Simulation summary

With DFT-r2SCAN, we obtain for MgZn₄S₄Se(100) [Imm2, no. 44] (3.9-Å-thick slab) an ionization energy of 6.14 eV.